First-principles data

According to r2SCAN+rVV10, S₂W (P6₃/mmc, no. 194) (2H, (10-10)[-12-10] shear, all other stress components relaxed) has a shear modulus (at small strain) of 99 GPa.
At the RPBE ΔSCF on r2SCAN+rVV10 geometries level, a Cl atom (in ClMoO2; bonded to Mo) of the adsorbed product of the step MoO2Cl2 → MoO2Cl* + Cl* on clean Ag(111) surface (surface coverage 0.87 nm⁻²) (remark: its lab check passed, but had no case like this; the product may have lower forms) shows a core-level Cl 2p3/2 binding energy (from the Fermi level, calibrated to one measured line) of 198.59 eV.
At the rev-vdW-DF2//r2SCAN+rVV10 level, the ligand transfer O* + BBr3 → O-BBr2* + Br*, which hands Br to a top Si atom (originally bonded to 4 O) on amorphous SiO₂ with 1.4 free OH per nm² (A = 1.45 nm² per surface cell) (remark: not checked against measurements; one patch of a glass that a learned potential made; the site is in a strained three-membered ring; the surface is metastable, as it has a lower form) shows an adsorption energy before reaction (negative if bound) of -0.43 eV and a reaction energy (from the separated reactants to the product) of -1.65 eV.
According to CCSD(T)//ωB97X-D3(BJ), the gas-phase dissociative electron attachment e⁻ + SiF3(NEt2) → SiF3⁻ + NEt2 (remark: not checked against measurements) has a thermochemical threshold energy at 0 K of 2.20 eV.
At the HSE06 level, Gd on Zn's site in MgZn7Se8 (F-43m) (an ordered alloy, on the 4b site with 4 Se neighbours at a mean 2.47 Å) (remark: this method missed its lab check) shows a highest stable charge of 1 e and a lowest stable charge of 0.00 e.
According to HSE06 on r2SCAN geometries, an O atom (bonded to 3 Ga; 2.02 Å from the defect) at an O vacancy (charge 0; the missing O was bonded to 3 Ga; nearest metals Ga at 1.4 Å, Ga at 1.7 Å, Ga at 2.4 Å, Zn at 3.4 Å and Zn at 3.7 Å) in amorphous Ga-Zn oxide (Ga:Zn = 1:2) (remark: such values missed their lab check; a learned potential made the glass; includes a lasting rearrangement of the glass) has a quadrupole coupling C_Q of ¹⁷O of 5.69 MHz.
At the r2SCAN with half a core hole level, an O atom (neighbours Ga at 1.84 Å (which has 4 O), Ga at 1.88 Å (4 O), Zn at 2.00 Å (5 O)) in amorphous phase of In-Ga-Zn-O with 3:2:1 cation stoichiometry (quenched, defect-free, sample ID 8, 1 eV broadening applied, energy calibrant: measured ZnO peak) (remark: such values missed their lab check; a learned potential made the glass) shows an onset of the O K-edge absorption (where the cross-section reaches 0.25 Mb) of 532.78 eV, a centroid of the O K-edge absorption (over 528 to 548 eV) of 539.19 eV, a peak energy of the O K-edge absorption (1st of 2 peaks) of 535.5 eV and a peak energy of the O K-edge absorption (2nd of 2 peaks) of 537.7 eV.
According to r2SCAN, a Zn atom (bonded to 3 O and 1 H; to 4 O without the defect; 1.72 Å from the defect) at interstitial H (charge -1; as H on metal; nearest metals Zn at 1.7 Å, Zn at 1.7 Å, Zn at 2.1 Å, Zn at 2.6 Å and In at 3.1 Å) in amorphous In-Zn oxide (In:Zn = 1:5) (remark: such values missed their lab check; a learned potential made the glass; usually not the lowest form at this charge) has a quadrupole coupling C_Q of ⁶⁷Zn of 20.3 MHz and a field-gradient asymmetry η of 0.65.